First-principles data

Q: What does DFT (PBE) give for a neutral tin-site vacancy (site 1 of 3) in ordered Sn₀.₃₇₅Ge₀.₆₂₅ in R3m, #160 (Ge-rich environment, 32 atoms per supercell) (remark: doubtful: it includes the strain energy of another functional's geometry)?
A: The E_form is 1.66 eV.